Calculated properties

## rutile SnO2 (P42/mnm), Rh on Sn's site, in its lowest form at each charge
HSE06 results
remark: not checked against measurements
Ω_rel for q = +1 with EF at the valence-band maximum: -6.0 Å^3
ΔV_rel (q = +1, EF = EC): 2.9 Å^3

## single Zn adatom at a close-packed step of Rh(100)
RPBE results
remark: the same calculation in r2SCAN+rVV10 missed its lab check on barriers
terrace hopping barrier, upper terrace: 0.519 eV
activation energy for adatom hopping along the foot of the step: 0.404 eV
descent saddle-point energy for the hop mechanism, relative to the upper-edge adsorption site: 0.659 eV
ESB for a descending hop (descent transition state relative to terrace transition state): 0.191 eV
downhill exchange barrier at the step, from the upper edge: 1.240 eV
step-edge (Ehrlich–Schwoebel) barrier for interlayer exchange, descent saddle minus terrace saddle: 0.772 eV

## indium- and lanthanum-codoped wurtzite AlN, with 8.33% and 8.33% of cation sites occupied, respectively, stress-free, one Al₄₀In₄La₄N₄₈ SQS, most favourable unconstrained ferroelectric reversal path identified in a cell of 48 f.u.
LDA results
remark: not checked against measurements
polarization switching barrier: 75.7 meV per formula unit

## SiCl₄* dissociation to SiCl₃* + Cl* on the (112) face of Si-terminated tetragonal MoSi₂ carrying 8.1 CO per nm², surface cell area 1.24 nm²
rev-vdW-DF2 results
remark: this method missed its lab check on clean surfaces' barriers; the layer has a lower arrangement that the search missed; the surface itself rearranges; counts from the reactant's rearranged layer; the top may be too high, as its layer is in a higher form than the reactant's; may include a further rebuilding of the surface
apparent activation barrier, referenced to the gas-phase reactant: 0.60 eV
change in transition-state energy from the clean surface, with both energies relative to the gas: 0.19 eV

## pyridine adsorbed on GaN(10-10), with one NH2 on each top Ga and one H on each top N, intact molecule, surface coverage 1.01 nm^-2
r²SCAN+rVV10 results
adsorbate charge state from Bader charge analysis (net charge, electron gain negative): 0.00 e
adsorption-induced vacuum level shift: -0.20 eV

## Al(CH₃)₃Cl* fragmentation step giving Al(CH₃)₂Cl* + CH₃* on an Mo(321) slab
RPBE//rev-vdW-DF2 results
remark: no saddle, as the path falls straight to the products; further bonds break past the saddle
energy barrier of the proposed pathway from the adsorbed reactant: 0.09 eV

## reaction Al(CH3)2Cl* → Al(CH3)Cl* + CH3* on Al-terminated θ-CuAl2(001) precovered with 3.8 (Cp) per nm², surface cell area 1.83 nm²
RPBE//rev-vdW-DF2 results
remark: the surface itself rearranges; an adsorbed state may be short-lived; the barrier may be far too high, as the path may not begin at the reactant's lowest pose; the layer rearranges into a higher form than its reference, and a lower one may exist; the search may have missed a lower arrangement of the layer
activation barrier relative to the adsorbed reactant: 2.37 eV

## am-In₂O₃, O atom (bonded to 3 In at 2.11 to 2.19 Å) (the higher in coupling of 2 such), quenched structure 7, no defects
r²SCAN with semicore states results
remark: such values missed their lab check; a learned potential made the glass
¹⁷O quadrupole coupling C_Q (eQV_zz/h): 4.68 MHz

## wurtzite AlN (P63mc), K on Al's site, charge -1, spin 1/2, about Cs symmetry, nucleus: Al with 4 N at 1.86 to 1.89 Å, 1.88 Å from the atom with the most spin, mean of 2 alike
HSE06 results
remark: the isotropic part lacks core polarization
²⁷Al Fermi contact coupling A_iso: -27.7 MHz
²⁷Al dipolar hyperfine coupling b (A∥ = a_iso + 2b): 0.72 MHz

## ZnO (wurtzite), Ga content 8.33% of cation sites, compensating cation vacancies 4.17% of cation sites, unstressed, one Zn₄₂Ga₄O₄₈ SQS, uniform polarity inversion across the flat-layer hexagonal state
PBEsol results
remark: the same calculation in r2SCAN+rVV10 missed its lab check; real films switch at far lower fields
intrinsic Ec from the steepest slope of the path (forward): 16.8 MV/cm
ideal coercive field from the steepest point of the switching energy profile, backward: 15.6 MV/cm

## gas-phase reaction Cu(nacnac)(PH3) → Cu(nacnac) + PH3, nacnac: N,N'-dimethyl-2,4-pentanediiminato
ωB97M-V//PBE0-D3(BJ) results
remark: this method missed its lab check
ΔG_rxn at 500 K and 1 bar: 29 kJ/mol
ΔG_rxn at 700 K and 1 bar: -1 kJ/mol

## β-Ga₂O₃(010) slab with a fluorinated surface holding 11.6 F per nm², ligand transfer F* + SiCl2(CH3)2 → Cl* + SiFCl(CH3)2, which hands Cl to a top Ga atom (originally bonded to 3 F and 2 O), 1.37 nm² surface cell
r²SCAN+rVV10 results
remark: not checked against measurements; the surface is metastable, as it has a lower form
energy of the lowest-energy bound state located relative to the separated reactants: -1.96 eV

## an extra La atom in amorphous ZrSiO4, mean over cells' lowest sites
r2SCAN results
remark: not checked against measurements; a learned potential made the glass; charge or spin leaves the guest in some cells
(3+/2+) triple donor level above the valence band: 3.05 eV

## gaseous Ru(CO)4(py), name: tetracarbonyl(pyridine)ruthenium
ωB97M-V without VV10//ωB97X-D3(BJ) results
remark: not checked against measurements
average static electronic dipole polarizability: 24.4 Å^3

## gas-phase protolysis Pt(MeCp)(CH3)2(NH2) + NH3 → Pt(MeCp)(CH3)(NH2)2 + CH4
transition-state theory with Eckart tunneling on PBE0-D3(BJ)//ωB97X-D3(BJ) results
remark: the same calculation in ωB97M-V missed its lab check on rates
decadic logarithm of the reaction rate constant in cm³ per molecule per second at 100 °C in the high-pressure limit: -36.7
decadic logarithm of the reaction rate constant in cm³ per molecule per second at 200 °C in the high-pressure limit: -32.0
decadic logarithm of the reaction rate constant in cm³ per molecule per second at 300 °C in the high-pressure limit: -28.8
decadic logarithm of the reaction rate constant in cm³ per molecule per second at 400 °C in the high-pressure limit: -26.5

## WC (P-6m2), WC-type structure, in biaxial tension in (11-20), equal strains in the plane, free along its normal
r2SCAN results
dilatation (V − V0)/V0 at ε_biaxial = 0.8%: 1.2 %
dilatation (V − V0)/V0 at ε_biaxial = 2%: 3.0 %
dilatation (V − V0)/V0 at ε_biaxial = 4%: 6.2 %
dilatation (V − V0)/V0 at ε_biaxial = 6%: 9.5 %
dilatation (V − V0)/V0 at ε_biaxial = 8%: 13.0 %
dilatation (V − V0)/V0 at ε_biaxial = 10%: 16.6 %

## SiO₂/GaN (polar faces), Si atom (bonded to 3 O at 1.57 to 1.67 Å and 1 N at 1.80 Å; 2.1 Å from the defect's centre; 1.1 Å into the amorphous SiO2 from the interface at the N face (000-1) of GaN) at an O vacancy (charge +2; 1.3 Å into the amorphous SiO2 from the interface at the N face (000-1) of GaN) in a stack
r²SCAN ΔSCF on HSE06 geometries results
remark: atoms' shifts narrowly missed their lab check; one small model of the interface; includes a wider rearrangement of the stack; the frozen core made Si's shifts 12% too large in test molecules
Si 2p binding energy shift relative to the average inside the defect-free amorphous SiO₂: 0.02 eV

## two H at a single O vacancy site in amorphous Ga Zn oxide with Ga and Zn in the atomic ratio 1:1, site mean
r²SCAN + transition-state theory results
remark: a learned potential made the glass; not checked against measurements
log10 of the lowest-barrier hop rate per second, two H on metals → one H on metal + hydroxyl, charge 0, 100 °C: -5.4
log10 of the lowest-barrier hop rate per second, two H on metals → one H on metal + hydroxyl, charge 0, 250 °C: -0.1
log10 of the lowest-barrier hop rate per second, two H on metals → one H on metal + hydroxyl, charge 0, 400 °C: 2.9

## the aqueous conversion of [V(C2H5O7P2)(OH)(H2O)3]⁻ (octahedral, triplet, ligand bound by 2 phosphoryl O, protonated at alcohol O and phosphoryl O) to [V(C2H6O7P2)(OH)2(H2O)2]⁻ (octahedral, triplet, ligand bound by 2 phosphoryl O, protonated at alcohol O and phosphoryl O ×2), balanced by liquid water; ligand, in any protonation state: 1-hydroxyethane-1,1-diphosphonate
PBE0-D3(BJ)/SMD//B3LYP-D4 with no outer waters results
remark: not checked against measurements
Gibbs energy change under standard-state conditions at 25 °C: 3.3 kJ/mol

## wurtzite ZnO(101̄0) face after fluorination to 11.9 F atoms per nm², Al atom (in AlCl2; bonded to 2 Cl, and to F and O of the surface) of reacted AlCl3 (split into AlCl2 (on F and O) and Cl (on Zn)), adsorption density 0.75 nm⁻²
r²SCAN+rVV10 results
remark: the surface is metastable, as it has a lower form; other products may be lower
minimum Al–Cl bond length: 2.08 Å
longest Al–Cl bond length: 2.16 Å
bond length between adsorbate Al and surface F: 1.75 Å
bond length between adsorbate Al and surface O: 1.78 Å
vertical distance above the highest heavy atom of the adsorbate-free surface: 0.1 Å

## RuSi (Pm3̄m), Cr diffusion by exchange with a vacancy, substituting for Ru, as a complex with a vacant Ru site
PBEsol on r²SCAN geometries results
remark: not checked against measurements; may not be converged with the cell's size
impurity–vacancy binding energy (positive if attractive): -0.18 eV

## hydroxylated monoclinic HfO2(-111), with 2.3 terminal OH and 2.3 bridging OH per nm², O atom (in C8H18HfO2; bonded to C and Hf) of the adsorbed product of the step O-H* + O-Hf(OtBu)3* → (O)2Hf(OtBu)2* + tBuOH (earlier: Hf(OtBu)4 binds at O-H and loses OtBu as tBuOH), coverage 0.76 per nm²
r²SCAN ΔSCF on r²SCAN+rVV10 geometries results
remark: its lab check passed, but had no case like this; the product may have lower forms
O 1s core-level binding energy (CLBE, from the surface's pre-adsorption vacuum level, aligned to one measured peak): 536.05 eV
O 1s binding energy shift relative to the substrate peak: 0.85 eV
initial-state component of the O 1s binding energy shift with respect to the substrate line: 0.15 eV
final-state contribution to the O 1s core-level shift relative to the substrate peak: 0.70 eV

## H loss from cyclo[CH₂CH₂CH₂CH₂CH]* to the surface, giving cyclo[CH₂CH₂CH₂CHCH]* + H*, on Hf/N-terminated HfN(100)
rev-vdW-DF2 results
remark: this method missed its lab check
activation barrier relative to the adsorbed reactant: 0.98 eV

## IrAl (Pm3̄m), Ni on Ir's site at the antiphase boundary on (110), R = 1/2[11̄1], after in-plane sliding away from the ideal structure
RPBE on r²SCAN geometries results
remark: not checked against measurements; the reference site may not be converged
segregation energy at the site closest to the fault plane (negative = bound): -0.294 eV